Task: estimate the HISS result for the (100) surface plane of RbAgO₂ (C2/c) (6.5 Å thick film).
Answer: conduction band minimum below the vacuum level 1.17 eV

Q: What does HSE06 hybrid DFT give for the (010) surface of Cs2CaCd2S4 (C2/m) (6.3 Å film) (remark: doubtful: the cell's symmetry or starting geometry may have kept it from a lower structure)?
A: The conduction band minimum below the vacuum level is 2.31 eV.